| Formula | Case | Theory | Remark | Franck–Condon level for the 0 → +1 charge change, measured up from the VBM of monolayer MoS2 [eV] | E_rel (q: 0 → +1, after the vertical transition) [eV] | Mass-weighted atomic displacement on charge capture or emission, ΔQ (+1/0) [amu^½ Å] |
|---|---|---|---|---|---|---|
| H_i near the a-HfO2/1L-MoS2 interface | monolayer MoS2, 0.4 Å from interface 2, O CN = 1 at q = +1, S CN = 1 at q = -1 | HSE06+D3(BJ) | one site in one model; one charge is only metastable; this method missed its lab check; includes rebonding | 0.67 | 3.63 | 8.2 |